compound & space group & case & functional & remark & result \\
\hline
GeH2(OH)–TeGeH3 + H2O (aqueous Ge–Te cleavage, GeTe cluster model) & - & neat H₂O, direct path not via an adduct, 3 added explicit H₂O & LC-ωPBE-D3(BJ)/SMD//B3LYP-D4 & this method missed its lab check & activation free energy at 25 °C (largest rise from the reactants or any earlier minimum) 66.4 kJ/mol; common logarithm of the transition-state theory (TST) rate per bond per second in pure water at 25 °C 1.2 \\
gas-phase reaction GeH → Ge + H & - & - & a collision-limit estimate on r2SCAN-D4//PBE0-D3(BJ) & not checked against measurements & log10 k∞ (s⁻¹), upper bound, 200 °C -15.2; log10 k∞ (s⁻¹), upper bound, 300 °C -9.9; log10 k∞ (s⁻¹), upper bound, 400 °C -6.2 \\
amorphous mixed oxide of indium, gallium and zinc in the atomic proportions 1:4:1 & - & Ga atom (bonded to 4 O; 3.82 Å from the defect) at interstitial H (charge +1; as a hydroxyl; nearest metals Ga at 2.3 Å, Zn at 2.5 Å, Ga at 2.5 Å, Ga at 2.5 Å and Zn at 2.8 Å) & LAK on r2SCAN geometries & such values missed their lab check; a learned potential made the glass & ⁷¹Ga C_Q 13.5 MHz \\
a free-standing (101) film of 6 cation layers cut from rutile (P42/mnm) TiO2 & - & 2×1 cell, with 2 × (O replaced by 2 F) on each face per 50 Å² cell & one-shot HSE06 on r2SCAN+rVV10 orbitals and geometries & not checked against measurements & γ_surf (mean of both faces, relative to the crystal and free HF and H2O at 0 K) -0.10 J m⁻²; formation energy of the F-substituted slab from the clean slab and HF with loss of H2O, per O replaced by 2 F (negative if favourable) -1.878 eV; ionisation energy minus that of the adsorbate-free film (taken from the bulk valence band edge, mean of both sides) 1.29 eV \\
Nb3AsTe3 & P6_3/m & r2SCAN-relaxed structure & PBEsol + Boltzmann transport with a constant mean free path & the same calculation in r2SCAN missed its lab check; so anisotropic that a polycrystal's value can lie far from the mean & weak-field ordinary Hall coefficient at 295 K with the magnetic field along the a axis -16.0 ×10⁻¹⁰ m³/C; weak-field ordinary Hall constant at 295 K for a c-axis field (positive if hole-like) -20.2 ×10⁻¹⁰ m³/C; ordinary RH at 295 K (low-field limit, directional average, negative if electron-like) -17.4 ×10⁻¹⁰ m³/C \\
pseudomorphic Rh on bare cubic TaN(100) & - & - & RPBE & the same calculation in r2SCAN+rVV10 missed its lab check on wetting; includes a change of the substrate itself; a form with a torn or sheared substrate is lower; a soft, vacancy-free slab, unlike the real crystal; the slab's layers can slide, which moves energies by 0.2 eV & formation energy per atom of monolayer 3 relative to the unstrained bulk metal 0.07 eV \\
reaction 5 Al(N(CH3)2)3(g) + Ti(N(CH3)2)2Cl2(g) → Al3Ti(s) + 2 AlCl(g) + 17 CH3NCH2(g) + 17/2 H2(g) & - & - & r2SCAN+rVV10//rev-vdW-DF2 & this method missed its lab check, putting depositions too far uphill & ΔE_rxn (electronic) 30.19 eV; Gibbs free energy of reaction at 200 °C and 1 bar partial pressure of each gas 11.81 eV; Gibbs free energy of reaction at 300 °C and 1 bar partial pressure of each gas 8.62 eV; Gibbs free energy of reaction at 400 °C and 1 bar partial pressure of each gas 5.42 eV \\
gas-phase reaction Pt(PF3)4 → Pt(PF3)3 + PF3 & - & - & PBE0-D3(BJ) & not checked against measurements & bond dissociation enthalpy (BDE) at 298 K 123.2 kJ/mol; entropy of reaction, ΔS_rxn (T = 298 K, P = 1 bar) 217 J/(mol K) \\
α-cristobalite SiO2(101) with 4.9 single silanols per nm² & - & band of the bend of OH bonded to Si (mixed with the motion of the slab's own bonds; the higher in wavenumber of 2 such; one mode per cell) at the reacting site before the step O-H* + SiH3(NiPr2) → O-SiH3* + HNiPr2, 1.6 nm² cell & r2SCAN+rVV10 & not checked against measurements & infrared intensity I⊥ (per cell, field perpendicular to the surface plane) 6.1 km/mol \\
the reaction CH3CH2CH2CH3* → CH3CH2CH2CH2* + H* on Ni/Si-terminated NiSi(111) & - & - & r2SCAN+rVV10//rev-vdW-DF2 & not checked against measurements & ΔE_rxn (species adsorbed separately) -1.09 eV \\
gas-phase abstraction reaction of H atoms with Nb(CH3O)5 to give Nb(CH3O)4(HCHO) and H2 & - & - & ωB97M-V//ωB97X-D3(BJ) & this method missed its lab check on transition metals' reaction enthalpies & heat of reaction ΔH at 298 K -44.5 kJ/mol; ΔGr at 1 bar and 100 °C -54.1 kJ/mol; ΔGr at 1 bar and 200 °C -57.0 kJ/mol; ΔGr at 1 bar and 300 °C -60.0 kJ/mol; ΔGr at 1 bar and 400 °C -63.1 kJ/mol \\
zinc-blende SiGe & F-43m & vacancy of Si, an ordered alloy, net spin 2 μB at charge 0 and 3 μB at charge -1, in a metastable form at charge 0 & HSE06 & the spin is unsure; such barriers missed their lab check, and real ones can be far lower & Eb,n (classical, CC diagram, q = 0 before capture) 0.55 eV; Marcus barrier for conduction-band electron capture by the 0 charge state 0.93 eV; non-radiative hole-capture barrier by Marcus theory, starting from charge state -1 0.14 eV \\
the aqueous equilibrium [Al(H2O)6]³⁺ + C6H4NO2⁻ ⇌ [Al(C6H4NO2)(H2O)4]²⁺ + 2 H2O & - & ligand, in any protonation state: picolinate & r2SCAN-D4/SMD//B3LYP-D4 with no outer waters & the same calculation in ωB97M-V/SMD missed its lab check; the method's mean absolute error on like measurements is 8.8 log units & log₁₀ K_bind (25 °C) 17.0 \\
formation of NiH(tmeda)Cl and Al(CH3)2Cl from Ni(tmeda)Cl2 and AlH(CH3)2 by gas-phase ligand exchange & - & tmeda: tetramethylethylenediamine & ωB97M-V//ωB97X-D3(BJ) & not checked against measurements; a ground state's spin is unsure & heat of reaction ΔH at 298 K -4.0 kJ/mol; ΔGr at 1 bar and 100 °C -7.5 kJ/mol; ΔGr at 1 bar and 200 °C -8.5 kJ/mol; ΔGr at 1 bar and 300 °C -9.6 kJ/mol; ΔGr at 1 bar and 400 °C -10.6 kJ/mol \\
gas-phase reaction BMe2(dmae) → BMe2 + dmae & - & dmae: 2-dimethylaminoethoxo & ωB97M(2)//PBE0-D3(BJ) & not checked against measurements & bond dissociation enthalpy (BDE) at 298 K 590.9 kJ/mol \\
fluorinated wurtzite ZnO(0001), with 5.6 bridging F per nm² & - & etch step *ZnF + HF(g) → *ZnF-F + H (on 1 O) (HF splitting its H-F bond), at a site with one O that starts bonded to Zn at 1.93, Zn at 1.93, Zn at 1.93 and Zn at 1.98 Å, 1.08 nm² cell & HSE06-D3(BJ)//r2SCAN+rVV10 & not checked against measurements; the polar slab has an unscreened field & adsorption energy E_ads before reaction (negative = exothermic) -0.94 eV; E_rxn (product minus isolated reactants) -0.12 eV \\